First-principles data

Al3O3N [Pnma]
functional: r2SCAN meta-GGA
vibrational Helmholtz free energy at 50 K: 93 meV atom⁻¹
vibrational Helmholtz free energy at 100 K: 93 meV atom⁻¹
vibrational Helmholtz free energy at 200 K: 90 meV atom⁻¹
vibrational Helmholtz free energy at 298 K: 82 meV atom⁻¹
vibrational Helmholtz free energy at 600 K: 27 meV atom⁻¹
vibrational Helmholtz free energy at 1000 K: -98 meV atom⁻¹

Y2SiO4S [Pbcm]
functional: r2SCAN meta-GGA
vibrational Helmholtz free energy at 50 K: 72 meV atom⁻¹
vibrational Helmholtz free energy at 100 K: 71 meV atom⁻¹
vibrational Helmholtz free energy at 200 K: 62 meV atom⁻¹
vibrational Helmholtz free energy at 298 K: 46 meV atom⁻¹
vibrational Helmholtz free energy at 600 K: -39 meV atom⁻¹
vibrational Helmholtz free energy at 1000 K: -205 meV atom⁻¹